DFT results

Hf5CN4 (No. 166) by PET-MAD-S 1.6 (machine-learned potential) -> volume 11.8 Å³/atom
Ag5AuSn2 (No. 25) by r2SCAN meta-GGA -> density of states within about 0.2 eV of the Fermi level 0.284 states/eV per atom
Li7TaO6 (No. 146), (0001) biaxial strain, ε = +1% by r2SCAN meta-GGA -> calculated smallest direct gap 5.083 eV
Rb2AgSbCl6 (Fm-3m), -1.2% biaxial strain in the (111) plane by DFT-LDA -> volume 27.4 Å³/atom